DFT results

revPBE gives Ta4NbWC2N4 (Imm2) (remark: doubtful: it includes the strain energy of another functional's geometry) an enthalpy of mixing ΔH_mix from the Amm2 end members Ta2NbCN2 and Ta2WCN2 of -15.98 meV/atom.